Calculations on Ti diffusion along the Σ13 (431)[-111] symmetric tilt grain boundary in bcc Mo with RPBE (remark: the same calculation in r2SCAN missed its lab check) yield an energy of Ti in the substitutional position above its ground-state configuration there of 0.00 eV, an excess energy of the Ti_Mo–V_Mo defect complex over the most favorable Ti state there of 1.53 eV and an energy difference between the Ti interstitial or interstitialcy and the most stable state of Ti there of 2.11 eV.
With DD-r2SCAN, we obtain for In on Ga's site next to a vacancy of O in beta-Ga2O3 (C2/m) (in its lowest form at each charge) (remark: not checked against measurements) a P_min (q = 0), lowest principal value of the elastic dipole tensor Pij (P > 0 for expansion) of -1.4 eV, an intermediate principal elastic dipole component, charge 0 (sign convention: positive = expansive) of 5.8 eV and a largest eigenvalue of the defect force-dipole tensor at charge 0 (positive when the defect expands the lattice) of 6.7 eV.
Calculations on the band of the O-H stretch of weakly hydrogen-bonded OH bonded to Si (2 modes per cell) at the reacting site before the step O-Ru(C5H5)* + HCOOH → O-Ru(O2CH)* + CpH (earlier: RuCp2 binds at O-H and loses Cp as CpH) on OH-terminated α-cristobalite SiO2(101) with 4.9 single Si-OH groups per nm² (1.6 nm² cell) with DFT (PBEsol) yield an average bond length for the stretching mode of 0.985 angstrom.
With RPBE, we obtain for an adsorbed Ta monomer on Ru(0001) stretched biaxially by 1.5% (remark: the same calculation in r2SCAN+rVV10 missed its lab check on metal adatoms) an adsorption energy relative to the free atom (negative = bound) of -7.316 eV.